[r2SCAN+rVV10] Tl2HfI5Cl [I4mm]: ab-plane hole mass = 0.88 mₑ, hole effective mass along the c axis = 0.58 mₑ